{"formula": "MnFe", "sg": "P4/mmm", "xc": "MEAM (force field)", "atomic volume [Å3/atom]": 12.1}
{"formula": "GaAl2Sb3", "sg": "P3m1", "case": "Hg substituting for Al (site 1 of 4), 25% Hg", "xc": "r²SCAN", "unit-cell parameter a [Å]": 4.341, "c [Å]": 21.98, "mean dopant–neighbour distance over the 4 closest atoms [Å]": 2.801, "per-atom volume change ΔV/V0 [%]": 1.938}
{"formula": "hexagonal AgPt", "sg": "#187", "xc": "GGA-PBE", "unit-cell parameter a [Å]": 2.811, "c [Å]": 4.808, "crystallographic density Dx [g/cc]": 15.29, "average distance from each atom to its closest neighbor [Å]": 2.811, "mean nearest-neighbour (NN) distance of platinum for a coordination number of 12 [Å]": 2.856}
{"formula": "orthorhombic NiPdGeSi(010) surface", "sg": "#31", "case": "film 5.7 angstroms in thickness", "xc": "GGA-PBE", "work function φ [eV]": 4.68}